Calculated properties

Cu (Fm-3m), Br adatom on the (111) surface, Br in a mid-terrace hcp site on unreconstructed vicinal (332), coordinated to 3 terrace Cu, close-packed B-type steps (triangular microfacet), terrace width 11.7 Å, one Br per 7.6 Å of step by DFT (PBEsol) (remark: converged only to about 0.04 eV) => change in the work function from the clean surface's 0.02 eV
Co (Fm-3m), solute In on the (111) surface, unreconstructed, with the B step (close-packed, with a triangular microfacet), on the vicinal (332) surface with terraces 11.3 Å wide, one In per 7.3 Å of step, with In as an adatom on the terrace, in an fcc hollow by DFT (PBEsol) (remark: converged only to about 0.04 eV) => change in the work function from the clean surface's -0.49 eV